At the PET-MAD-S 1.6 (machine-learned potential) level, ordered ZnS₀.₅Te₀.₅ in P3m1 shows a bulk modulus of 58 GPa. According to DFT-LDA, an ordered PbS₀.₅Se₀.₅(100) slab in Pmn2₁ (8.6 Å film) has an electron affinity χ of 3.8 eV. At the PBE+D3(BJ) level, Mg₂ZnCdCl₈ in P-1 shows a ΔHf of -1.6 eV per atom. According to r²SCAN, an ordered Mg₀.₆Zn₀.₄O(001) slab in Immm (7.5 Å film) (remark: doubtful: it includes the strain energy of another functional's geometry) has a surface formation energy of 2.4 J/m2. According to PET-OMat-S (machine-learned potential), a neutral Be vacancy defect in BeZnSe₂ in P3m1 (36-atom cell, from the pure elements) has an energy of formation of 2.9 eV. According to HSE06@PBE, zinc-blende beryllium sulphide in F-43m has a calculated minimum direct band gap of 6.878 eV. At the GGA-PBEsol level, NbReSi in P-62m shows an average DOS within approximately ±0.4 eV of the Fermi level of 0.571 states/eV per atom. According to GGA-PBEsol, a neutral Hf-on-W antisite in HfWO₄ in P4/mmm (24-atom cell) has an average DOS within approximately ±0.4 eV of the Fermi level of 0.497 states/eV per atom. At the GGA-PBEsol level, an atomically thin sheet of AlGaPBr (remark: doubtful: the cell and its end members may not have kept one structure) shows an alloy formation energy referenced to the corresponding Al₂PBr and Ga₂PBr sheets of 16.55 meV per atom. At the PBEsol+D3(BJ) level, a (010) slab of Cu₂GeSe₃ (copper germanium selenide) in Cc (17.9 Å film) shows an electron affinity χ of 4.7 eV. According to DFT-LDA, SiGe₃N₄O₂ in P1 has a bulk modulus of 90 GPa. According to MACE-MPA-0 (machine-learned potential), a cubic indium(III) nitride(110) slab (16.1 Å film) has a surface formation energy of 1.3 J/m2. At the GGA-PBE level, a (110) thin film of InAs (indium(III) arsenide) (about 9 Å thick, with N for the outermost As) shows an ionization energy of 4.8 eV. At the PBEsol+D3(BJ) level, an Al₂CS(11-20) slab in R3m (8.7 Å film) shows an ionization energy of 4.6 eV. According to MS2, a MgCdSSe(11-20) slab in P3m1 (8.3 Å film) has a calculated band gap Eg of 2.5 eV. According to r²SCAN, a Hf-for-Sc substitution in orthorhombic perovskite scandium aluminate (12.5% Hf) (remark: doubtful) has a cell spin magnetic moment of 0.038 μ_B and a largest local spin magnetic moment μ_spin of 0.150 μ_B.